NiAg8 (I4/mmm), (110) surface, 18.0 Å film
functional: BEEF-vdW
calculated electronic band gap: 0.00 eV